Calculated properties

MoAsI (R3m, rhombohedral), two-dimensional (2D) nanosheet, 1 layer by DFT-LDA (remark: doubtful) → ionization energy 5.74 eV
SnGe7 (P-43m, cubic), neutral O_i, 32-atom cell by GGA-PBE → displacement d_max of the most displaced host atom 0.468 Å